Computed values

| Formula | Case | Theory | Remark | Result |
|---|---|---|---|---|
| Al₂O₃/GaN(0001) | Ga vacancy (charge -3; 4.2 Å into the GaN from the interface at the N face (000-1) of GaN; nearest its centre are N at 2.1 Å, N at 2.2 Å and N at 2.2 Å) in a stack | PBEsol on HSE06 geometries | atoms' shifts narrowly missed their lab check; one small model of the interface; the glass has partly ordered | initial-state Ga 2p binding-energy shift caused by the defect (mean over 2 atoms 3.2 Å from the defect's centre, the lower in value of 2 sorts there) -1.32 eV; initial-state Ga 2p binding-energy shift caused by the defect (one atom 3.2 Å from the defect's centre, the higher in value of 2 sorts there) -1.28 eV; initial-state N 1s binding-energy shift caused by the defect (one atom 3.2 Å from the defect's centre) -1.12 eV |
| bilayer of a-HfO₂ on top of a-InGaZnO₄ | Sn on Ga's site (charge +1; 3.3 Å into the amorphous InGaZnO4 from the interface; nearest its centre are Sn at 0.0 Å, O at 2.0 Å and O at 2.0 Å) in a stack | PBEsol on HSE06 geometries | atoms' shifts narrowly missed their lab check; one small model of the interface; includes a wider rearrangement of the stack | initial-state Ga 2p binding-energy shift caused by the defect (one atom 3.0 Å from the defect's centre, the lower in value of 2 sorts there) -0.08 eV; initial-state Ga 2p binding-energy shift caused by the defect (one atom 3.0 Å from the defect's centre, the higher in value of 2 sorts there) 0.67 eV; initial-state In 3d binding-energy shift caused by the defect (one atom 3.2 Å from the defect's centre) 0.14 eV; initial-state Ga 2p binding-energy shift caused by the defect (one atom 3.3 Å from the defect's centre) 0.23 eV; initial-state Zn 2p binding-energy shift caused by the defect (one atom 3.5 Å from the defect's centre) 0.26 eV; initial-state O 1s binding-energy shift caused by the defect (one atom 3.6 Å from the defect's centre) 0.03 eV |